We ran r2SCAN on the (0001) surface plane of brizziite (sodium antimonate) and found that its ionization potential is 5.63 eV. When SrGa2B2O7 (110) (Cmcm) is calculated with r2SCAN, the ionization potential is 6.58 eV. When LiAl5O8 (100) (F-43m) is calculated with r2SCAN+rVV10, the ionization potential is 5.47 eV. We ran r2SCAN on the (010) surface of Li2CdGeO4 (Pmn21) and found that its ionization potential is 6.43 eV. When Ge2SiSe6 (110) (I-42d) is calculated with r2SCAN+rVV10, the ionization potential is 5.80 eV. We ran r2SCAN on Gd4Si3S12 (012) (P21/c) and found that its ionization potential is 5.58 eV. We ran r2SCAN+rVV10 on Ag2HgSiSe3S (010) (Pmn21) and found that its ionization potential is 5.43 eV. We ran r2SCAN+rVV10 on the (102) surface of CuZn2InSe4 (I-42m) and found that its ionization potential is 5.30 eV. When 4H-silicon carbide (11-20) is calculated with r2SCAN+rVV10, the ionization potential is 5.64 eV. When SiC (phase not stated) is measured, the ionisation energy is 6.5 eV (approximate value). When the (100) surface of Na4Ge2Te5 (P-1) is calculated with r2SCAN+rVV10, the ionization potential is 4.66 eV. When La8BiSc7O24 (02-3) (P-1) is calculated with r2SCAN, the ionization potential is 5.24 eV. We ran r2SCAN on CaFe2O4-type strontium scandate (100) and found that its ionization potential is 3.51 eV. When zinc blende cadmium selenide (001) is calculated with r2SCAN, the ionization potential is 5.82 eV. Measurements on CdSe (wurtzite, P63mc) find an ionisation energy of 6.5 eV. When the (101) surface of wulfenite (PbMoO4) (I41/a) is calculated with r2SCAN, the ionization potential is 6.20 eV. When SiC6As2H18Cl4 (100) (P21/c) is calculated with r2SCAN+rVV10, the ionization potential is 6.29 eV. When the (010) surface of Cd2ZnO3 (Cmc21) is calculated with r2SCAN, the ionization potential is 5.72 eV. We ran r2SCAN on gamma-yttrium pyrosilicate (010) and found that its ionization potential is 6.67 eV. When Na4UMo4O16 (101) (I41/a) is calculated with r2SCAN, the ionization potential is 4.87 eV. When BaGd2ZnO5 (011) (Pnma) is calculated with r2SCAN, the ionization potential is 4.60 eV. When SiCH4Br (100) (Pbca) is calculated with r2SCAN, the ionization potential is 6.97 eV. We ran r2SCAN on Ca5MnO6 (131) (C2/m) and found that its ionization potential is 2.95 eV. When TaSbO4 (1-20) (P-1) is calculated with r2SCAN, the ionization potential is 6.69 eV. We ran r2SCAN on scheelite-type potassium perruthenate (001) and found that its ionization potential is 5.40 eV. When the (0001) surface of CaSn2As2 (R-3m) is calculated with r2SCAN+rVV10, the ionization potential is 3.77 eV.